First-principles data

Crystal & Symmetry & System & Method & Remark & Result \\
\hline
orthorhombic MgCuVO$_{4}$ & Cmcm, #63 & - & GGA-PBEsol & - & average high-frequency dielectric constant 5.840; n$_{avg}$ (long-wavelength limit, mean over directions) 2.417 \\
tetragonal AgCuCdGeS$_{4}$ & I$\bar{4}$, #82 & lattice parameters set to AgCuCdSiS$_{4}$ values & HISS+SOC & - & theoretical lowest direct band-gap energy E$_{dir}$ 2.113 eV \\
orthorhombic Ti$_{4}$Pt$_{4}$Ge$_{3}$Si & Pmm2, #25 & - & PET-OMat-S (machine-learned potential) & - & arithmetic mean of the Voigt and Reuss shear moduli 60.42 GPa; E$_{VRH}$ 160.5 GPa; Voigt-Reuss-Hill Poisson ratio ν$_{VRH}$ 0.329; longitudinal sound velocity v$_{l}$ (polycrystalline) 4.984 km s⁻¹; transverse sound velocity v$_{t}$ of the polycrystalline aggregate 2.518 km s⁻¹; θ$_{D}$^el 322.6 K \\
HfSnSe4 & P2/m & - & HSE06+D3(BJ) & doubtful & theoretical E$_{g}$ 0.2 eV \\
tetragonal AgCd$_{2}$InSe$_{4}$ & I$\bar{4}$2m, #121 & - & r2SCAN meta-GGA & - & V/N 28 A^3/atom \\
tetragonal K$_{2}$Cd$_{2}$F$_{4}$BrCl & I4mm, #107 & - & SevenNet-0 (machine-learned potential) & - & arithmetic mean of the Voigt and Reuss shear moduli 6.55 GPa; E$_{VRH}$ 18.02 GPa; c$_{11}$ 47.19 GPa; c$_{12}$ 18.93 GPa; c$_{13}$ 16.92 GPa; c$_{33}$ 27.42 GPa \\
tetragonal BaPtZnGa$_{2}$ & I$\bar{4}$m2, #119 & - & HSE06 hybrid DFT & without LO-TO splitting & highest optical phonon frequency at Γ 194 cm-1 \\
rhombohedral Al$_{5}$P$_{2}$AsSb$_{2}$ & R3m, #160 & - & r2SCAN+SOC & - & formation energy per atom -0.5 eV/atom \\
CsNaCrCl6 & P312 & - & r2SCAN meta-GGA & - & lowest q = 0 optical phonon frequency ν$_{opt}$ (minus sign if imaginary) -405.4 cm-1 \\
rhombohedral CaSnSe$_{2}$ & R$\bar{3}$m, #166 & - & GGA-PBEsol & - & V/N 26 A^3/atom \\
tetragonal CdMnP & P4/nmm, #129 & - & GGA-PBEsol & - & magnetization M 0.1 μB per atom \\
Hf2WAg & P4/mmm & - & PET-MAD-S 1.6 (machine-learned potential) & - & K$_{0}$ 129 GPa \\
PbSnSSe & P2/m & -1.5% uniaxial strain along [100], other dimensions held & PET-OMat-S (machine-learned potential) & - & strain energy 1.516 meV/atom; uniaxial stress σ (positive in tension) -1.193 GPa \\
trigonal Tl$_{2}$O & P$\bar{3}$m1, #164 & lattice parameters set to Cs$_{2}$O values & PBE0 & - & theoretical E$_{g}$ 1.7 eV \\
monoclinic Pb$_{4}$S$_{2}$SeTe & Cm, #8 & - & MS0 & doubtful: it includes the strain energy of another functional's geometry & formation energy per atom -0.4 eV/atom \\
cubic LiZnP & F$\bar{4}$3m, #216 & -1% (111) biaxial strain & r2SCAN meta-GGA & - & strain energy 1.800 meV/atom; average in-plane stress (tensile positive) -1.827 GPa \\
orthorhombic KAgO$_{2}$ & Pmmm, #47 & - & vdW-DF-C09 & - & V/N 15 A^3/atom \\
cubic NaLiTe & F$\bar{4}$3m, #216 & - & GGA-PBEsol & without LO-TO splitting & highest optical phonon frequency at Γ 222 cm-1 \\
orthorhombic ZnGeO$_{3}$ & Amm2, #38 & +1.6% uniaxial deformation along [010] & r2SCAN+D3(BJ)-ATM & - & lowest q = 0 optical phonon frequency ν$_{opt}$ (minus sign if imaginary) 64.75 cm-1; average high-frequency dielectric constant 3.130; n$_{avg}$ (long-wavelength limit, mean over directions) 1.769 \\
monoclinic Zr$_{3}$S$_{2}$Se$_{2}$Te$_{2}$ & C2/m, #12 & - & r2SCAN+D3(BJ) & - & average nearest-neighbor distance around Zr (CN = 6) 2.719 Å \\
trigonal Ba$_{3}$Sc$_{2}$ZrO$_{9}$ & P$\bar{3}$m1, #164 & - & MACE-MPA-0 (machine-learned potential) & - & lowest q = 0 optical phonon frequency ν$_{opt}$ (minus sign if imaginary) 76.35 cm-1 \\
tetragonal Ba$_{2}$Sr$_{2}$InGa$_{3}$Al$_{4}$ & I4mm, #107 & - & SG4 & - & V/N 27 A^3/atom \\
tetragonal Mn$_{4}$CP & I422, #97 & - & r2SCAN meta-GGA & - & mass density 6.582 g cm⁻³; avg. NN distance r$_{NN}$ 2.298 Å; cell parameter a 5.421 Å; length of lattice vector c 4.511 Å; avg. NN distance at the P site (10 neighbors) 2.307 Å \\
Al2Se2ClBr & Cm & - & HSE06+D3 & - & theoretical E$_{g}$ 4.3 eV \\